Simulation summary

MoNb (Cmmm) was studied in PBEsol, where its ρ(300 K) equals 4.7 μΩ·cm. Within r2SCAN+D3(BJ)-ATM, MoW3 (Cmmm) is found to have an average DOS within approximately ±0.2 eV of the Fermi level of 0.429 states/eV per atom. Within HSE12s, PbSnIn8 (C2/m) (-0.8% (010) biaxial strain) (remark: doubtful: the k-mesh, or the interpolation on it, may be too coarse) is found to have an E_strained − E_unstrained of 0.650 meV atom⁻¹. CoIrGeSi (Pmn2_1) was studied in HSE06, where its average DOS within approximately ±0.2 eV of the Fermi level equals 0.129 states/eV per atom. Ti2Si5C7 (R3m) was studied in GFN1-xTB (tight binding), where its V/N equals 11.3 Å^3/atom. Al3GaN3As (P3m1) (in the GaAl3N3Sb lattice) was studied in r2SCAN+rVV10, where its frequency of the lowest Γ-point optical mode (negative values denote imaginary frequencies) equals 48.02 1/cm. Ti4Ga3 (P6/mmm) was studied in PET-MAD-S 1.6 (machine-learned potential), where its isotropic shear modulus μ (Hill approximation) equals 86.66 GPa, its Hill Young's modulus EH equals 205.2 GPa, its second-order elastic constant C11 equals 205.8 GPa, its second-order elastic constant C12 equals 35.64 GPa, its second-order elastic constant C13 equals 69.03 GPa and its second-order elastic constant C33 equals 222.0 GPa. Within PBEsol, Al3PtCo2 (P4/mmm) (remark: without LO-TO splitting) is found to have a highest-frequency Γ mode without LO–TO splitting of 386 1/cm. Ge5Si3C6 (Cm) was studied in PET-MAD-S 1.6 (machine-learned potential), where its V/N equals 12.7 Å^3/atom. W2SiGe (Cmmm) was studied in PBEsol, where its E_f equals 0.27 eV atom⁻¹. Within PBEsol, AlIn3As3Sb (Pmm2) is found to have a frequency of the lowest Γ-point optical mode (negative values denote imaginary frequencies) of 38.85 1/cm. HgMgTe2 (P3m1) was studied in r2SCAN, where its hole conductivity effective mass (directional harmonic mean) equals 0.185 mₑ. Within PBEsol, HgSc4As4S (R3m) is found to have a frequency of the lowest Γ-point optical mode (negative values denote imaginary frequencies) of 11.58 1/cm. Within SevenNet-0 (machine-learned potential), GeSi11C2 (R3m) (-1.6% strain applied along the [0001] axis) is found to have an E_strained − E_unstrained of 1.779 meV atom⁻¹ and a σ (uniaxial, tension positive) of -2.084 GPa. Within GAM, Rb3CsH4Po4 (Imm2) is found to have an E_f of -0.45 eV atom⁻¹. Within PET-OMAD-S (machine-learned potential), Ga5PAs4 (I-4) is found to have a second-order elastic constant C44 of 50.70 GPa, a Poisson's ratio (Hill) of 0.258, a Vickers hardness (empirical model) of 5.781 GPa, a polycrystalline longitudinal sound velocity of 4.800 km s⁻¹, a polycrystalline shear wave velocity of 2.742 km s⁻¹ and a Debye temperature from elastic constants of 323.0 K. Within r2SCAN-L, Ru3Ti2P2 (R3m) is found to have a V/N of 14.3 Å^3/atom. Li2NaInCl6 (R3) (-1.6% biaxial strain in the (10-10) plane) was studied in r2SCAN, where its frequency of the lowest Γ-point optical mode (negative values denote imaginary frequencies) equals 89.89 1/cm. Within PBEsol, AgYF4 (P4/mmm) is found to have a second-order elastic constant C33 of 123.7 GPa, a second-order elastic constant C44 of 16.72 GPa, a median of the optical transition energies of 11.10 eV, a Poisson's ratio (Hill) of 0.349, a polycrystalline longitudinal sound velocity of 4.845 km s⁻¹ and a polycrystalline shear wave velocity of 2.331 km s⁻¹. Cr2Mn (Cmcm) (-1.6% biaxial strain in the (010) plane) was studied in HSE06, where its theoretical E_gap equals 0.00 eV. Na2InYIBr5 (P1) was studied in r2SCAN, where its mass density equals 3.723 g/cm^3, its mean NN distance equals 2.888 Å, its lattice constant a equals 7.466 Å, its lattice parameter b equals 7.570 Å, its unit-cell edge length c equals 8.156 Å and its avg. NN distance at the Y site (6 neighbors) equals 2.852 Å. Within r2SCAN, Ta2ZrSi3C6 (P3m1) is found to have an E_f of -0.08 eV atom⁻¹. Within r2SCAN, Nb2ScLaO8 (I-4) is found to have a hole conductivity effective mass (directional harmonic mean) of 1.729 mₑ. Sc3S4 (I4/mmm) was studied in PBEsol, where its average DOS within approximately ±0.2 eV of the Fermi level equals 0.262 states/eV per atom, its isotropic shear modulus μ (Hill approximation) equals 59.89 GPa, its Hill Young's modulus EH equals 147.2 GPa, its second-order elastic constant C11 equals 222.2 GPa, its second-order elastic constant C12 equals 30.13 GPa and its second-order elastic constant C13 equals 25.34 GPa. Within PET-OMat-S (machine-learned potential), PtNiCo4Fe2B4 (Amm2) is found to have an E_f of -0.20 eV atom⁻¹. B2 PdMn (Pm-3m) (+1% (110) biaxial strain) was studied in r2SCAN (remark: not the ground state), where its net magnetization equals 2.29 μB/atom. Within PBEsol, CV2 (P-3m1) (-2.4% strain applied along the [11-20] axis) is found to have a frequency of the lowest Γ-point optical mode (negative values denote imaginary frequencies) of 218.1 1/cm. Within HSE06, Cd2SrF6 (P-31m) is found to have a mass density of 4.670 g/cm^3, a mean NN distance of 2.265 Å, a lattice constant a of 5.846 Å, a unit-cell edge length c of 5.123 Å and an average distance d_avg from Cd to the 6 nearest atoms of 2.241 Å. AuNi3Fe2 (P4/mmm) (in the Fe2Ni3Cu lattice) was studied in HSE06, where its theoretical E_gap equals 0.00 eV. Sc2Ge (P-3m1) was studied in r2SCAN+D3(BJ), where its E_f equals -0.33 eV atom⁻¹. Within PBEsol, VZn4PN6 (Cm) is found to have an E_f of -0.49 eV atom⁻¹. Within N12, AlZn3Mg2 (R-3m) (-0.8% (0001) biaxial strain) is found to have a V/N of 16.6 Å^3/atom.